Fr2YCuBr6 in Fm-3m by r2SCAN+rVV10 => mean atoms-in-molecules (AIM) basin volume for Fr 41.1 Å³, mean atoms-in-molecules (AIM) basin volume for Y 14.7 Å³, mean atoms-in-molecules (AIM) basin volume for Cu 13.3 Å³, mean atoms-in-molecules (AIM) basin volume for Br 36.0 Å³
Pd₅Sn₂ in Ibam, #72 by r²SCAN => ρλ along the worst axis 17.8 ×10⁻¹⁶ Ω m²
CoGa₅Ti in P4/mmm, #123 by r²SCAN => average imaginary part of the interband relative permittivity (800–2500 nm) 22
F₁₁KPu₂ in Ibam, #72 by r2SCAN+U => magnetization M 0.00 Bohr magnetons per atom